{"formula": "monoclinic gallium oxide", "case": "Ni-for-Ga substitution, charge 0, spin 1/2, on the Ga site with 6 O at a mean 2.00 Å, about C1 symmetry, nucleus: Ga with 4 O at 1.81 to 1.87 Å, 3.37 Å from the atom with the most spin", "xc": "HSE", "remark": "the isotropic part lacks core polarization", "principal ⁶⁹Ga hyperfine value (smallest in size) [MHz]": 6.89, "principal ⁶⁹Ga hyperfine value (middle in size) [MHz]": 8.01, "principal ⁶⁹Ga hyperfine value (largest in size) [MHz]": 12.9}
{"formula": "GaN (gallium nitride)", "case": "F at an interstitial site, charge 0, spin 1/2, about Cs symmetry, nucleus: Ga with 4 N at 1.93 to 1.95 Å, 4.1 Å from the atom with the most spin, mean of 2 alike", "xc": "HSE", "remark": "this charge is never the stable one; the isotropic part lacks core polarization", "principal ⁶⁹Ga hyperfine value (smallest in size) [MHz]": 0.19, "principal ⁶⁹Ga hyperfine value (middle in size) [MHz]": -4.71, "principal ⁶⁹Ga hyperfine value (largest in size) [MHz]": -5.15}
{"formula": "InGaZnO4 (IGZO)", "sg": "P2/m, no. 10", "case": "N–Li complex (N_O–Li_Zn), Ga and Zn ordered in rows, charge +3, spin 1/2, on the O site with 2 Ga and 2 Zn at a mean 1.99 Å, about C1 symmetry, nucleus: Ga with 5 O at 1.84 to 2.11 Å, 2.67 Å from the atom with the most spin", "xc": "HSE", "remark": "the isotropic part lacks core polarization", "principal ⁶⁹Ga hyperfine value (smallest in size) [MHz]": 49.5, "principal ⁶⁹Ga hyperfine value (middle in size) [MHz]": 51.5, "principal ⁶⁹Ga hyperfine value (largest in size) [MHz]": 61.3}